First-principles data

1. YbOCl (space group R-3m), 600 K: r2SCAN+rVV10 a-axis κ$_{ph}$ within one 100 nm crystallite 6.4 W m⁻¹ K⁻¹, single-grain lattice thermal conductivity κ$_l$ (b axis, 100 nm grain) 6.4 W m⁻¹ K⁻¹, κ$_L$ ∥ c (within one 100 nm grain) 0.40 W m⁻¹ K⁻¹
2. HfNF (space group P21/c), at 600 K: r²SCAN median v$_g$ (heat carriers, lowest-κ direction) 2.5 km s⁻¹, median relaxation time of heat-carrying phonons along the lowest-κ direction 3.0 ps
3. InCrTeO6 (space group P-31c): r2SCAN+U and HSE06 static ε$_r$ 10.7
4. Bi$_2$PrO$_4$Cl (space group P4/mmm): r2SCAN with spin–orbit coupling ratio of a-axis electrical conductivity to relaxation time at 900 K without doping 0.00075 ×10¹⁸ per Ω m s, undoped conductivity σ along lattice vector c divided by scattering time τ at 900 K 0.00032 ×10¹⁸ per Ω m s
5. ZnTaO3 (space group P-1): r²SCAN cohesive energy with SOC 5.89 eV per atom
6. half-Heusler BiPtSc, 600 K: r²SCAN phonon frequency at 50% of cumulative κ$_{lat}$ (grain size 100 nm) 55 cm^-1, phonon frequency at 90% of cumulative κ$_{lat}$ (grain size 100 nm) 111 cm^-1
7. CaPdAl (space group Pbcm): r²SCAN λ 0.24, percentage of the electron-phonon coupling constant λ from the three lowest branches 16 %, superconducting T$_c$ 0.00 K, T$_c$ (anisotropic) 0.00 K, Sommerfeld constant γ including the electron-phonon factor (1 + λ) 3.0 mJ/(K² mol of formula units), spin-summed density of states at the Fermi energy 0.34 per eV per atom
8. AuYBaTeSe$_2$ (space group Cmcm), conduction electrons: r2SCAN with spin–orbit coupling (remark: The undoped crystal's own electrons and holes change the coefficient by 10 μV/K or more up to 10¹⁸ per cm³ at 900 K, and the second set's often at heavier doping and lower temperature too. Those values hang on the gap, and on giving electrons and holes the same relaxation time. r2SCAN usually makes a gap too narrow. HSE06 gives these bands a gap of 1.43 eV) absolute Seebeck coefficient S(T = 300 K) at doping level N = 1e+18 cm⁻³ -530 μV K⁻¹, absolute Seebeck coefficient S(T = 300 K) at doping level N = 1e+19 cm⁻³ -333 μV K⁻¹, absolute Seebeck coefficient S(T = 300 K) at doping level N = 1e+20 cm⁻³ -150 μV K⁻¹, absolute Seebeck coefficient S(T = 300 K) at doping level N = 1e+21 cm⁻³ -33 μV K⁻¹